{"compound": "Si8Ge3C5", "space_group": "I-4m2", "method": "MACE-MPA-0 (machine-learned potential)", "cell volume per atom [A^3/atom]": 13.9}
{"compound": "orthorhombic Ti2CrN3", "space_group": "Immm, #71", "method": "HSEsol", "theoretical electronic band gap [eV]": 0.00}
{"compound": "trigonal TiNb3Al2C2", "space_group": "P3m1, #156", "system": "neutral Nb monovacancy (V_Nb) (site 2 of 3), supercell size: 32 atoms", "method": "PBE", "mean radial displacement of the defect's first coordination shell (positive outward) [angstrom]": 0.047, "maximum atomic displacement in the host lattice [angstrom]": 0.097}
{"compound": "tetragonal ordered GaP0.25As0.5Sb0.25", "space_group": "P-42m, #111", "method": "r2SCAN", "conduction-band effective mass [m_e]": 0.06}
{"compound": "WC-type MoN (11-20)", "space_group": "P-6m2, #187", "system": "t_film = 4.3 Å", "method": "PBE", "electronic density of states near the Fermi level (within about 0.2 eV) [states/eV per atom]": 0.746}
{"compound": "tetragonal ordered Si0.5Ge0.5O2 (1 0 0)", "space_group": "P-42_1m, #113", "system": "t_film = 4.4 Å", "method": "r2SCAN", "electron affinity χ [eV]": 3.94}
{"compound": "trigonal TaWS2Se2", "space_group": "P3m1, #156", "system": "Nb on the Ta site (Nb_Ta) (next to 3 S and 3 Se), site fraction 1/6", "method": "PET-OMat-S (machine-learned potential)", "remark": "doubtful: it includes the strain energy of another functional's geometry", "substitution energy [eV]": 0.02}
{"compound": "trigonal ordered GaTe0.5Se0.5", "space_group": "P3m1, #156", "method": "PBE+D3(BJ)", "remark": "without LO-TO splitting", "maximum zone-center phonon frequency (no LO-TO splitting) [1/cm]": 288}